Computed values

hydroxylated monoclinic HfO2 (-111) with terminal and bridging OH densities of 2.3 and 2.3 nm⁻², after substitution of F for OH at 4.6 nm⁻², one impact of a neutral 50 eV Ar atom, incident along the normal, aimed at a point 0.1 Å from the highest Hf atom, on a line that passes 1.88 Å from F 0.6 Å above the top and 0.10 Å from Hf 0.4 Å below the top, slab at 0 K by r²SCAN molecular dynamics (remark: the pseudopotentials make the closest collision's repulsion too high; one trajectory, not a mean) => maximum depth d_max of Ar below the topmost host atom (negative above it) -0.92 Å, minimum over time of the distance from the projectile to the nearest F atom 2.01 Å, minimum over time of the distance from the projectile to the nearest Hf atom 1.37 Å, minimum over time of the distance from the projectile to the nearest O atom 2.34 Å, energy of the most energetic O recoil in the target 4.56 eV, energy of the most energetic Hf recoil in the target 25.55 eV
amorphous Ga-Zn-O with Ga:Zn = 2:1, O atom (neighbours Ga at 1.93 Å (which has 4 O), Ga at 2.01 Å (4 O), Zn at 2.10 Å (4 O), Zn at 2.12 Å (4 O); 2.54 Å from the defect) at an O vacancy (charge +2; the missing O was bonded to 2 Ga and 1 Zn; nearest metals Ga at 2.0 Å, Ga at 2.4 Å, Zn at 2.9 Å, Ga at 3.0 Å and Zn at 3.7 Å), 1 eV broadening, energy scale calibrated to ZnO's measured peak by LAK with a full core hole on r²SCAN geometries (remark: not checked against measurements; a learned potential made the glass; includes a lasting rearrangement of the glass) => oxygen K-edge photoabsorption cross section at peak 1 of 3 1.89 Mb, σ_abs at O K-edge peak 2 of 3 0.71 Mb, absolute height of the 3rd of 3 oxygen K-edge absorption peaks 0.46 Mb
C (Fd-3m), interstitial Cu at the intrinsic stacking fault on (111), charge +1 by HSE06 on r²SCAN geometries (VASP) (remark: not checked against measurements) => ΔE_seg, most favourable site in the fault, negative values favouring segregation -1.340 eV
wurtzite AlN with Mg on 25% of the cation sites and Zr on 25% of the cation sites, with the dopants filling adjacent basal planes in turn, stress-free, Al24Mg12Zr12N48 cell, uniform polarization reversal through the layered hexagonal structure by GGA-PBEsol (remark: not checked against measurements) => polarization reversal barrier 38.7 meV per formula unit, total energy change on polarization reversal with the dopant configuration frozen 0.0 meV per formula unit, ferroelectric polarization Ps along c, half of the total reversal 2P_s 116.1 μC cm⁻²
isolated slab of 12 cation layers cleaved from bulk α-Al2O3 (corundum, R-3c) along the (10-10) plane, indexed on a 4.8 × 4.8 × 13.0 Å cell, with 2 × (O replaced by 2 F) on each face per 62 Å² cell by LDA on r²SCAN+rVV10 geometries (remark: not checked against measurements) => abs(E_vac(top face) − E_vac(bottom face)) 0.00 eV
OH-terminated GaN(0001) with H2O replacing OH on one in four of the top Ga atoms, surface Ga atom (bonded to 3 N, and to 2 F of the adsorbate; 1.8 Å below the adsorbate-free surface's top heavy atom) beside reacted MoF6 (turned into F6MoO (with O from the slab, on Ga)), coverage 0.95 per nm² by HSE06 ΔSCF on r²SCAN+rVV10 geometries (remark: its lab check passed, but had no case like this; the slab has an unscreened polarization field; the surface is metastable, as it has a lower form; the slab's own field lowers the top's lines by roughly 0.2 eV against the substrate's; other products may be lower) => EB(Ga 2p3/2) − EB(substrate Ga 2p3/2) 0.51 eV
amorphous mixed oxide of indium, gallium and zinc in the atomic proportions 1:1:4, O atom (bonded to 2 In and 2 Zn; 3.16 Å from the defect) at an O vacancy with one H 3.6 Å away (charge -1; as H on metal; the missing O was bonded to 2 In and 2 Zn; the metals nearest to the vacant site are In at 1.8 Å, In at 2.1 Å, Zn at 2.3 Å, Zn at 2.4 Å and In at 3.5 Å) by r2SCAN meta-GGA (remark: such values missed their lab check; a learned potential made the glass; it may ionize in a larger cell; metals trap two of the electrons, and in HSE06 such forms are almost never as stable as charge +1) => nuclear quadrupole coupling constant C_Q of ¹⁷O 2.67 MHz, quadrupole asymmetry parameter η 0.27
clean (001)-oriented slab of monoclinic ZrO2, etch step PF3(g) → F (on 2 Zr) + PF2 (on 1 O and 1 Zr), with the surface's Zr-O parted (PF3 breaking its P-F bond), 1.07 nm² cell by ωB97M-V//r²SCAN+rVV10 (remark: not checked against measurements; the surface is metastable, as it has a lower form) => activation energy from the adsorbed state 0.07 eV, energy of the transition state relative to the isolated reactants -0.73 eV, Eb,rev 2.53 eV, overall energy barrier (largest energy rise from any state to any later state) 0.07 eV
interstitial molecular O2 in low-density amorphous InGaZnO4 (ρ = 4.75 g/cm³), mean over sites beside voids, Fermi level at the conduction band minimum, against O2 gas by HISS (remark: a learned potential made the glass; not checked against measurements, and a related check on crystals missed; without dispersion) => E^f (q = 0) -0.03 eV, E^f (q = -1) -0.94 eV, E^f (q = -2) -1.22 eV
amorphous In-Ga-O with In:Ga = 3:1, O atom (bonded to 2 In and 2 Ga; 3.50 Å from the defect) at an O vacancy (charge +2; the missing O was bonded to 3 In; nearest metals In at 2.5 Å, In at 2.6 Å, In at 2.9 Å, Ga at 3.1 Å and In at 3.2 Å) by r2SCAN meta-GGA (remark: such values missed their lab check; a learned potential made the glass; includes a lasting rearrangement of the glass) => nuclear quadrupole coupling constant C_Q of ¹⁷O 2.29 MHz, quadrupole asymmetry parameter η 0.78
β-Ga2O3 (C2/m), V_O-Ca_Ga, on the O site with 3 Ga neighbours at a mean 1.91 Å and the Ga site with 6 O neighbours at a mean 2.00 Å, net spin 0 μB at charge +1 and 1 μB at charge 0 by HSE06 hybrid DFT (remark: one charge is never the lowest (negative U); one vibration describes it poorly; the host also self-traps holes; from an extrapolated curve; such barriers missed their lab check, and real ones can be far lower) => Marcus barrier for valence-band hole capture by the 0 charge state 0.21 eV
H-passivated Si(001)-2×1, reaction GeCl4(g) + H* → GeCl3* + HCl(g) (exchange with a surface group; the two bonds swap partners) at a surface Ge atom next to Ge, 2.36 nm² cell by r²SCAN+rVV10 => ZPE correction to E_ads (before reaction) 0.02 eV, ZPE contribution to ΔE_rxn (separated products relative to separated reactants) -0.04 eV